According to r²SCAN+rVV10, the cesium thallium silver chloride Cs2TlAg3Cl6 (P4/mmm) has a hole effective mass mh* in the (001) plane of 0.47 mₑ. According to r2SCAN, the rubidium zirconium tungsten oxide Rb2ZrW3O12 (C2) has a hole effective mass at 9 degrees from the crystallographic a direction of 1.6 mₑ, a b-axis hole mass mh,b of 5.8 mₑ and an effective hole mass along a direction tilted 9° from the normal to the a–b plane of 8.2 mₑ. According to r2SCAN, the barium scandium gallium oxide Ba3ScGa2O8 (C2/m) has a b-axis hole mass mh,b of 1.1 mₑ, a hole effective mass along [100] of 2.6 mₑ and a hole effective mass mh* normal to the (001) plane of 36 mₑ. According to r2SCAN, CsTh2(PO4)3 (C2/c) has a b-axis hole mass mh,b of 2.3 mₑ, a hole effective mass at 16 degrees from the crystallographic c direction of 5.5 mₑ and a hole eff. mass (16° from bc-plane normal) of 15 mₑ.